DFT results

Crystal  Symmetry  Case  Theory  Result
Ni3AgSn2Sb  Cm, #8  P = 4 GPa  PBEsol  atomic volume 16 Å³ per atom
Ge5MoRh4  P4/mmm, #123  -  r2SCAN  bulk modulus B 194 GPa